Computed values

Compound, Symmetry, System, Theory, Remark, Result
cristobalite-type BAsO4, I-4, -, r2SCAN meta-GGA, -, thermal expansion coefficient along the a axis at 300 K 7.9 10⁻⁶/K; b-axis CTE at 300 K 7.9 10⁻⁶/K; linear thermal expansion coefficient along the c axis at 300 K -0.2 10⁻⁶/K
BaP10, Cmc21, -, r2SCAN meta-GGA, signs depend on the cell's orientation, lattice-mediated part of the Pockels coefficient r33 0.03 pm/V; lattice-mediated part of the Pockels coefficient r42 0.12 pm/V; lattice-mediated part of the Pockels coefficient r13 -0.21 pm/V; lattice-mediated part of the Pockels coefficient r23 -0.72 pm/V; lattice-mediated part of the Pockels coefficient r51 0.41 pm/V
La2GeMoO8, "I-4, #82", -, r2SCAN meta-GGA, -, ε(0) 16.4
BaPtAs, P213, -, r2SCAN with spin–orbit coupling, "The undoped crystal's own electrons and holes change the coefficient by 10 μV/K or more up to 10²¹ per cm³ at 300 K, up to 10²¹ at 600 K and up to 10²¹ at 900 K, and the second set's often at heavier doping and lower temperature too. Those values, of which some even have their sign reversed, hang on the overlap, and on giving electrons and holes the same relaxation time. r2SCAN can close a real gap. HSE06 gives these bands no gap", intrinsic thermopower at 300 K with a scattering rate proportional to the density of states -21 μV K⁻¹; intrinsic thermopower at 600 K with a scattering rate proportional to the density of states -25 μV K⁻¹; intrinsic thermopower at 900 K with a scattering rate proportional to the density of states -25 μV K⁻¹
CoCeGeH, "P4/nmm, #129", -, r2SCAN meta-GGA, -, percent a-axis strain at 1% volumetric strain 0.21; per cent change in c-axis length for a unit-cell volume change of 1 per cent 0.58
CdO, Pm-3m, -, HSE06 with spin–orbit coupling, -, intrinsic Seebeck coefficient at 300 K 1 μV K⁻¹; intrinsic Seebeck coefficient at 600 K -9 μV K⁻¹; intrinsic Seebeck coefficient at 900 K -16 μV K⁻¹
Ba4Ta2O9, P63/m, -, r2SCAN meta-GGA, -, position of the strongest infrared absorption band 625 1/cm; integrated molar absorption coefficient of the strongest IR band 4209 km/mol; summed IR intensity ΣI_IR 12296 km/mol; maximum polar LO phonon wavenumber 786 1/cm
GaAgP2S6, "C2, #5", -, r2SCAN and r2SCAN+rVV10, -, ε(0) 12.5
Ge4TeSe3, Pmn21, -, HSE06 with spin–orbit coupling, -, intrinsic Seebeck coefficient at 600 K 260 μV K⁻¹; intrinsic Seebeck coefficient at 900 K 131 μV K⁻¹
YInTeSe, R3m, -, r2SCAN+rVV10, -, max. phonon frequency 212 1/cm; highest longitudinal-optic mode frequency at the Brillouin zone centre 211 1/cm; average phonon frequency ⟨ω⟩ 101 1/cm; Debye temperature from the first moment of the phonon density of states 194 K; largest phonon band gap 10 1/cm; E_ZPE 18.8 meV atom⁻¹
Ba2SrS3, P-3m1, holes, r2SCAN with spin–orbit coupling, -, S at carrier concentration 1e+18 cm⁻³ and T = 900 K 782 μV K⁻¹; S at carrier concentration 1e+19 cm⁻³ and T = 900 K 584 μV K⁻¹; S at carrier concentration 1e+20 cm⁻³ and T = 900 K 388 μV K⁻¹; S at carrier concentration 1e+21 cm⁻³ and T = 900 K 205 μV K⁻¹
Ti3PtS8, "R-3m, #166", p-type carriers, r2SCAN with spin–orbit coupling, "The undoped crystal's own electrons and holes change the coefficient by 10 μV/K or more up to 10¹⁹ per cm³ at 600 K and up to 10²⁰ at 900 K, and the second set's often at heavier doping and lower temperature too. Those values hang on the gap, and on giving electrons and holes the same relaxation time. r2SCAN usually makes a gap too narrow. HSE06 gives these bands a gap of 0.74 eV", S at carrier concentration 1e+18 cm⁻³ and T = 600 K 124 μV K⁻¹; S at carrier concentration 1e+19 cm⁻³ and T = 600 K 277 μV K⁻¹; S at carrier concentration 1e+20 cm⁻³ and T = 600 K 205 μV K⁻¹; S at carrier concentration 1e+21 cm⁻³ and T = 600 K 95 μV K⁻¹
SnPtO4, "I41md, #109", p-type carriers, r2SCAN with spin–orbit coupling, "The undoped crystal's own electrons and holes change the coefficient by 10 μV/K or more up to 10¹⁸ per cm³ at 900 K, and the second set's often at heavier doping and lower temperature too. Those values hang on the gap, and on giving electrons and holes the same relaxation time. r2SCAN usually makes a gap too narrow. HSE06 gives these bands a gap of 2.63 eV", S at carrier concentration 1e+18 cm⁻³ and T = 600 K 799 μV K⁻¹; S at carrier concentration 1e+19 cm⁻³ and T = 600 K 601 μV K⁻¹; S at carrier concentration 1e+20 cm⁻³ and T = 600 K 403 μV K⁻¹; S at carrier concentration 1e+21 cm⁻³ and T = 600 K 205 μV K⁻¹
Al2SrSb2O7, "R32, #155", -, r2SCAN meta-GGA, -, conduction-band Fröhlich electron–phonon coupling constant 3.46; stabilisation energy of the electron polaron 173 meV; Fröhlich electron-phonon coupling parameter for holes 4.61; E_bind of the hole polaron 236 meV; average ħω_LO 48 meV
copper(I) hexafluoroantimonate, "Fm-3m, #225", electrons in the conduction band, r2SCAN with spin–orbit coupling, "The undoped crystal's own electrons and holes change the coefficient by 10 μV/K or more up to 10²⁰ per cm³ at 300 K, up to 10²⁰ at 600 K and up to 10²⁰ at 900 K, and the second set's often at heavier doping and lower temperature too. Those values hang on the overlap, and on giving electrons and holes the same relaxation time. r2SCAN can close a real gap. HSE06 gives these bands a gap of 0.42 eV", S at carrier concentration 1e+18 cm⁻³ and T = 900 K -41 μV K⁻¹; S at carrier concentration 1e+19 cm⁻³ and T = 900 K -41 μV K⁻¹; S at carrier concentration 1e+20 cm⁻³ and T = 900 K -44 μV K⁻¹; S at carrier concentration 1e+21 cm⁻³ and T = 900 K -48 μV K⁻¹
2H delafossite silver cobalt oxide, -, T/K = 300, r2SCAN+U, -, phonon frequency below which 50% of the heat is carried for a grain size of 100 nm 181 1/cm; phonon frequency below which 90% of the heat is carried for a grain size of 100 nm 345 1/cm